Calculations on Li5Ga4Al11O10N10 in Pmc21 with DFT-HSE06 yield a net moment of 0.00 μB per atom.